First-principles data

Within PBEsol ΔSCF on r2SCAN+rVV10 geometries, a surface O atom (bonded to Zn, and to Ga of the adsorbate; accepting an H bond from O; 0.6 Å above the adsorbate-free surface's top heavy atom) beside the adsorbed product of the step O-Ga(NMe2)2* + H2O → O-Ga(NMe2)(OH)* + HNMe2 (earlier: Ga(NMe2)3 monomer binds at O-H and loses NMe2 as HNMe2) on hydroxyl-terminated wurtzite ZnO(0001) with bridging OH at a surface density of 5.6 nm⁻² (adsorbate coverage of 0.92 per nm²) (remark: its lab check passed, but had no case like this; the slab has an unscreened polarization field; the slab's own field lowers the top's lines by roughly 0.2 eV against the substrate's; the product may have lower forms) is found to have a core-level O 1s binding energy (from the vacuum level of the adsorbate-free surface, calibrated to one measured line) of 532.37 eV and a core-level O 1s binding-energy shift (relative to the substrate's own line) of -1.16 eV.
Within r2SCAN ΔSCF on r2SCAN+rVV10 geometries, a surface O atom (bonded to 3 Zr, and to Ga of the adsorbate; 0.6 Å below the adsorbate-free surface's top heavy atom) beside intact adsorbed GaMe3 on clean monoclinic ZrO2(-111) surface (adsorbate coverage of 0.75 per nm²) (remark: its lab check passed, but had no case like this) is found to have a core-level O 1s binding energy (from the vacuum level of the adsorbate-free surface, calibrated to one measured line) of 535.26 eV, a core-level O 1s binding-energy shift (relative to the substrate's own line) of 0.12 eV, an initial-state part of the O 1s shift (relative to the substrate's own line) of 0.01 eV and a final-state (screening) part of the O 1s shift (relative to the substrate's own line) of 0.11 eV.
A surface O atom (bonded to H and Hf, and to Ti of the adsorbate; 0.3 Å below the adsorbate-free surface's top heavy atom) beside intact adsorbed Ti(OMe)4 on amorphous HfO2 bearing 6.7 OH groups per square nanometer (adsorbate coverage of 0.84 per nm²) was studied in r2SCAN ΔSCF on r2SCAN+rVV10 geometries (remark: its lab check passed, but had no case like this; one small patch, and a learned potential made the glass; a bond of the surface opens), where its core-level O 1s binding energy (from the vacuum level of the adsorbate-free surface, calibrated to one measured line) equals 536.29 eV, its core-level O 1s binding-energy shift (relative to the substrate's own line) equals 1.94 eV, its initial-state part of the O 1s shift (relative to the substrate's own line) equals 0.98 eV and its final-state (screening) part of the O 1s shift (relative to the substrate's own line) equals 0.96 eV.
A surface O atom (bonded to 3 Al; accepting an H bond from O; 2.4 Å below the adsorbate-free surface's top heavy atom) beside intact adsorbed acetylacetone (enol) on hydroxylated α-Al2O3(0001) surface with 5.1 terminal and 5.1 bridging OH groups per nm² (adsorbate coverage of 0.73 per nm²) was studied in HSE06 ΔSCF on r2SCAN+rVV10 geometries (remark: a bond of the surface opens), where its core-level O 1s binding energy (from the vacuum level of the adsorbate-free surface, calibrated to one measured line) equals 536.32 eV and its core-level O 1s binding-energy shift (relative to the substrate's own line) equals -0.17 eV.
An O atom (in C12H14O3Y; bonded to O and C; one of 2 alike) of the adsorbed product of the step O-Y(MeCp)2* + O3 → O-Y(MeCp)(MeCpO3)* (earlier: Y(MeCp)3 binds at O-H and loses MeCp as MeCpH) on hydroxylated α-cristobalite SiO2(101) (single silanols, 4.9 OH/nm²) (adsorbate coverage of 0.61 per nm²) was studied in HSE06 ΔSCF on r2SCAN+rVV10 geometries (remark: its lab check passed, but had no case like this; the product may have lower forms; less sure, as electrons probably drifted into a level that the hole pulls down), where its core-level O 1s binding energy (from the vacuum level of the adsorbate-free surface, calibrated to one measured line) equals 538.84 eV and its core-level O 1s binding-energy shift (relative to the substrate's own line) equals 0.89 eV.
A surface O atom (bonded to 2 Ga, and to Al of the adsorbate; level with the adsorbate-free surface's top heavy atom) beside reacted AlMe2Cl (split into CH3AlCl (on Ga and O) and CH3 (on Ga)) on clean β-Ga2O3(010) surface (adsorbate coverage of 0.73 per nm²) was studied in PBEsol ΔSCF on r2SCAN+rVV10 geometries (remark: its lab check passed, but had no case like this; the surface is metastable, as it has a lower form; other products may be lower), where its core-level O 1s binding energy (from the vacuum level of the adsorbate-free surface, calibrated to one measured line) equals 536.84 eV and its core-level O 1s binding-energy shift (relative to the substrate's own line) equals 0.42 eV.